r2SCAN meta-GGA gives B2 InTe a net magnetic moment μ of 0.00 μB/atom.

r2SCAN+rVV10 predicts that Pd5CdAs [P4/mmm] has a net magnetic moment μ of 0.00 μB/atom.

GGA-PBEsol gives RbTi2N3 [P-3m1] a net magnetic moment μ of 0.00 μB/atom.

r2SCAN+rVV10 predicts that TlNdTe2 [R-3m] (remark: 4f moments left out) has a net magnetic moment μ of 0.00 μB/atom.

r2SCAN+rVV10 predicts that Rb4AgSnBi2 [Pma2] has a net magnetic moment μ of 0.00 μB/atom.

r2SCAN meta-GGA gives SrPd9Sb2P3 [P63/mmc] a net magnetic moment μ of 0.00 μB/atom.

r2SCAN meta-GGA predicts that Li2ScRhSi2 [P-1] has a net magnetic moment μ of 0.00 μB/atom.

r2SCAN meta-GGA gives KSrH3 [R3c] a net magnetic moment μ of 0.00 μB/atom.

r2SCAN+rVV10 predicts that Ba4BiAsO [I4mm] has a net magnetic moment μ of 0.00 μB/atom.

DFT-LDA gives Ca2TaN3 [C2/m] a net magnetic moment μ of 0.00 μB/atom.

r2SCAN+U gives Li2TiO3 [C2/c] a net magnetic moment μ of 0.00 μB/atom.

r2SCAN meta-GGA predicts that ScRu2 [Fd-3m] (remark: the magnetic order is undecided) has a net magnetic moment μ of 0.10 μB/atom.

r2SCAN+rVV10 predicts that AgI-IV has a net magnetic moment μ of 0.00 μB/atom.

DFT-LDA gives SnO2 [P2/m] a net magnetic moment μ of 0.00 μB/atom.

r2SCAN meta-GGA gives RbAs2F7 [C2] a net magnetic moment μ of 0.00 μB/atom.

optB86b-vdW gives Ta3H2S6 [Cmcm] a net magnetic moment μ of 0.00 μB/atom.

r2SCAN meta-GGA predicts that AlWO3F3 [R3] has a net magnetic moment μ of 0.00 μB/atom.

r2SCAN+rVV10 gives YNi3B2 [P6/mmm] a net magnetic moment μ of 0.00 μB/atom.

r2SCAN+D4 predicts that PSCl [Ama2] has a net magnetic moment μ of 0.00 μB/atom.

r2SCAN+rVV10 predicts that YSeCl [Pmmn] has a net magnetic moment μ of 0.00 μB/atom.

r2SCAN meta-GGA predicts that Li2CuP [F-43m] has a net magnetic moment μ of 0.00 μB/atom.

HSE06 hybrid DFT gives Hg2AlPSe2 [Imm2] a net magnetic moment μ of 0.00 μB/atom.

GGA-PBEsol predicts that Zr6CoAl2 [P-62m] has a net magnetic moment μ of 0.00 μB/atom.

GGA-PBEsol predicts that Ca2Cu2Ga [Immm] has a net magnetic moment μ of 0.00 μB/atom.

r2SCAN+D4 predicts that ScSF [C2/m] has a net magnetic moment μ of 0.00 μB/atom.

r2SCAN meta-GGA predicts that K2NiP [Cmcm] (remark: the magnetic order is undecided) has a net magnetic moment μ of 0.25 μB/atom.

r2SCAN+rVV10 gives Rb2Hg3PbBi4 [P4mm] a net magnetic moment μ of 0.00 μB/atom.

r2SCAN+rVV10 predicts that LiNH2 [P2/c] has a net magnetic moment μ of 0.00 μB/atom.

r2SCAN+D3 predicts that LuHSe2 [Cmc21] has a net magnetic moment μ of 0.00 μB/atom.

r2SCAN meta-GGA predicts that Li2ZnGeO4 [Pmn21] has a net magnetic moment μ of 0.00 μB/atom.

r2SCAN meta-GGA predicts that NaAgF2 [Pmmn] has a net magnetic moment μ of 0.00 μB/atom.

r2SCAN meta-GGA predicts that Ba2MgF6 [I4/mmm] has a net magnetic moment μ of 0.00 μB/atom.